Computed values

At the r2SCAN+U level, rhombohedral Cu3O11Ta3Ti (R-3c) shows a volumetric mass density of 7.72 g cm⁻³ and a decomposition energy (negative if stable) of 21 meV/atom.